Ba₃Bi₂O₅Se (P4/mmm) by r²SCAN (remark: without LO-TO splitting) → highest zone-center phonon frequency 586 cm-1
K₂HfNbO₆ (Fm3̄m) by GGA-PBEsol → formation energy -2.6 eV/atom
Ni6AlAs (P4/mmm) by PET-OMat-S (machine-learned potential) → bulk modulus 184 GPa
gamma-TeO2 (P212121), -2.4% uniaxial strain along [100] by GGA-PBEsol → energy relative to the unstrained cell 1.350 meV/atom, uniaxial stress, positive in tension -1.174 GPa
TiVO4 (Pnc2) by GGA-PBEsol → volume 10 Å³/atom
Pd₂CuAl (Cmmm) by PET-OMat-S (machine-learned potential) → shear modulus (Hill average) 51.54 GPa, Young's modulus (Hill average) 139.1 GPa, Poisson's ratio (Hill average) 0.350, longitudinal speed of sound in a polycrystal 4.977 km/s, transverse speed of sound in a polycrystal 2.392 km/s, elastic Debye temperature 332.4 K
YNiSb (P63/mmc), on the lattice of YNiAs by r²SCAN (remark: without LO-TO splitting) → highest zone-center phonon frequency 348 cm-1
scheelite-type SrZnF₄ by GGA-PBEsol → static dielectric constant 11
Ru₃Pt (Pm3̄m), on the lattice of Fe3Pt by HSEsol → density of states within about 0.2 eV of the Fermi level 0.700 states/eV per atom, mean Fermi velocity 7.950 10⁵ m/s
Zn₂CdAl₂Se₆ (P1) by SevenNet-0 (machine-learned potential) → transverse speed of sound in a polycrystal 1.966 km/s, elastic Debye temperature 220.3 K
wurtzite magnesium selenide, -0.75% biaxial strain in the (11-20) plane by GGA-PBEsol (remark: without LO-TO splitting) → highest zone-center phonon frequency 289 cm-1
tin antimonide (SnSb) (R3m), on the lattice of BiSb by SevenNet-0 (machine-learned potential) → lowest optical phonon at the zone centre (negative if imaginary) 93.64 cm⁻¹
V₂GaC (R3̄m) by PET-MAD-S 1.6 (machine-learned potential) → bulk modulus 149 GPa
OsPt₅ (Cmmm) by HISS (remark: without LO-TO splitting) → highest zone-center phonon frequency 201 cm-1
Mg₂AgAlSe₄ (I4̄2m), +1.6% biaxial strain in the (001) plane by DFT-LDA → energy relative to the unstrained cell 1.866 meV/atom, mean in-plane stress, positive in tension 0.768 GPa
NbMo₂ (P4/mmm) by PET-OMat-S (machine-learned potential) → shear modulus (Hill average) 80.88 GPa, Young's modulus (Hill average) 216.7 GPa, elastic constant C11 382.9 GPa, elastic constant C12 147.5 GPa, elastic constant C13 146.6 GPa, elastic constant C33 376.6 GPa